Calculated properties

Within HSE06, Ni_W with an adjacent S vacancy in freestanding single-layer 2H-WS2 (remark: a hybrid suits the metal reservoir poorly; not checked against measurements) is found to have a formation energy when neutral (from fcc Ni, bcc W and α-S) of 5.94 eV. Within r2SCAN+rVV10, substitutional Mo at the W site in a freestanding 2H-WSe2 monolayer under a compressive biaxial strain of 2% (remark: a lower bound, as the guest's own compounds aren't counted; not checked against measurements) is found to have a formation energy when neutral (W-rich, with Mo from bcc Mo) of -0.43 eV and a formation energy when neutral (Se-rich, with Mo from bcc Mo) of -2.02 eV. an adatom of Zr on free-standing monolayer 2H-MoTe2 was studied in r2SCAN+rVV10 (remark: the same atoms are lower as another defect; not checked against measurements), where its formation energy when neutral (from hcp Zr) equals 3.80 eV.